Calculated properties

Task: estimate the PBEsol ΔSCF on r2SCAN+rVV10 geometries result for an O atom (bonded to C, and to Hf of the surface) of intact adsorbed acetone on bare, unpassivated (-111) surface of the monoclinic polymorph of HfO$_{2}$ (adsorbate coverage of 0.76 per nm²) (remark: its lab check passed, but had no case like this; a bond of the surface opens).
Answer: binding energy E$_{b}$ of the oxygen 1s level with respect to the vacuum level of the surface without adsorbates (calibrated to one measured line) 535.99 eV and E$_{B}$(O 1s) − E$_{B}$(substrate O 1s) 0.33 eV

Q: What does r2SCAN ΔSCF on r2SCAN+rVV10 geometries give for an O atom (in BHO; bonded to H and B; accepting an H bond from O, donating an H bond to O) of the adsorbed product of the step O-H* + O-B(OH)2* → (O)2B(OH)* + H2O (earlier: BCl3 binds at O-H and loses Cl as HCl, then H2O replaces the grafted group's Cl with OH, releasing HCl (twice)) on amorphous SiO$_{2}$ surface at a coverage of 4.1 OH per nm² (adsorbate coverage of 0.69 per nm²) (remark: its lab check passed, but had no case like this; one small patch, and a learned potential made the glass; the surface is metastable, as it has a lower form; the product may have lower forms)?
A: The binding energy E$_{b}$ of the oxygen 1s level with respect to the vacuum level of the surface without adsorbates (calibrated to one measured line) is 538.85 eV, the E$_{B}$(O 1s) − E$_{B}$(substrate O 1s) is 0.64 eV, the initial-state O 1s chemical shift referenced to the substrate signal is 0.01 eV and the O 1s core-level shift from the substrate line (final-state part only) is 0.63 eV.

Task: estimate the HSE06 ΔSCF on r2SCAN+rVV10 geometries result for a surface O atom (bonded to 2 Ti, and to Si of the adsorbate; 0.7 Å below the adsorbate-free surface's top heavy atom) beside intact adsorbed SiHCl3 on OH-terminated anatase TiO$_{2}$(001) (4.7 terminal OH nm⁻²) (adsorbate coverage of 0.78 per nm²) (remark: its lab check passed, but had no case like this; the real surface's full reconstruction is left out).
Answer: binding energy E$_{b}$ of the oxygen 1s level with respect to the vacuum level of the surface without adsorbates (calibrated to one measured line) 536.94 eV and E$_{B}$(O 1s) − E$_{B}$(substrate O 1s) 1.18 eV

Task: estimate the r2SCAN ΔSCF on r2SCAN+rVV10 geometries result for a surface O atom (bonded to 3 Al, and to Ti of the adsorbate; 1.8 Å below the adsorbate-free surface's top heavy atom) beside intact adsorbed Ti(OiPr)4 on amorphous Al$_{2}$O$_{3}$ surface at a coverage of 7.2 OH per nm² (adsorbate coverage of 0.45 per nm²) (remark: its lab check passed, but had no case like this; one small patch, and a learned potential made the glass; the surface is metastable, as it has a lower form; a bond of the surface opens).
Answer: binding energy E$_{b}$ of the oxygen 1s level with respect to the vacuum level of the surface without adsorbates (calibrated to one measured line) 536.29 eV, E$_{B}$(O 1s) − E$_{B}$(substrate O 1s) 0.26 eV, initial-state O 1s chemical shift referenced to the substrate signal 0.47 eV and O 1s core-level shift from the substrate line (final-state part only) -0.21 eV